First-principles data

PBEsol+D3 gives Ba<sub>2</sub>BiSb<sub>3</sub>O<sub>8</sub> [Cm, #8] (remark: doubtful) a harmonic mean of the directional hole effective masses of 1.608 m_0.